DFT results

PdCu2Al3 (P4/mmm) | LDA | near-Fermi-level density of states (DOS, window half-width ≈ 0.2 eV): 0.244 states/eV per atom
Ti4GaSn (P-6m2), +1% biaxial strain in the (0001) plane | r2SCAN | near-Fermi-level density of states (DOS, window half-width ≈ 0.2 eV): 0.940 states/eV per atom | E_strain: 2.937 meV/atom | mean in-plane stress σ_∥ (positive = tensile): 2.948 GPa
Zr5C4O (R-3m) | r2SCAN | near-Fermi-level density of states (DOS, window half-width ≈ 0.2 eV): 0.292 states/eV per atom | arithmetic mean of the Voigt and Reuss shear moduli: 153.2 GPa | polycrystalline Young's modulus (Hill): 372.5 GPa | c11: 439.2 GPa | c12: 107.5 GPa | c13: 118.9 GPa
BaSrAs (I4/mmm) | LAK | near-Fermi-level density of states (DOS, window half-width ≈ 0.2 eV): 0.333 states/eV per atom